formula  space group  system  functional  remark  result
Al3AgNi2  #123  -  r²SCAN+rVV10  -  density of states within about 0.2 eV of the Fermi energy 0.305 states/eV per atom; Drude plasma energy ħω_p averaged over directions 7.051 eV; in-plane Drude plasma frequency 7.061 eV; Drude ħω_p (c-axis component) 7.033 eV; ρ0λ averaged over transport directions 9.108 10⁻¹⁶ Ω m²; ab-plane ρ × λ 8.850 10⁻¹⁶ Ω m²
B3PAsSb  Imm2  -  MS0  -  mean atomic volume 14.3 Å³/atom
ZrAgAl  Amm2  -  mBEEF  -  density of states within about 0.4 eV of the Fermi energy 0.637 states/eV per atom
TaSrN2  #166  with the lattice vectors of CaTaN2  DFT (r2SCAN)  without LO-TO splitting  ω_max(Γ) 671 cm^-1
wurtzite beryllium sulfide  #186  at a pressure of 8 GPa  PBEsol on HSE06 bands + spin-orbit coupling  doubtful  directionally averaged electron mobility at 300 K 872.2 cm²/Vs; electron mobility (⊥ c, 300 K) 696.5 cm²/Vs; μn (∥ c, T = 300 K) 1224 cm²/Vs
potassium bismuth sulfide (KBiS2)  #160  -  DFT (r2SCAN)  -  E_form -0.91 eV/atom
Pb4SnTe5  R-3m  -1% biaxial strain in the (0001) plane  DFT (r2SCAN)  -  unit cell dimension a 4.551 Å; length of lattice vector c 56.91 Å; theoretical density 7.737 g/cm3; mean NN distance 3.233 Å; d_min(Te–first shell) 3.189 Å; maximum first-shell Te–neighbour separation r_max 3.260 Å
K3LaBr6  C2/m  -  RS-DDH  -  computed bandgap 7.15 eV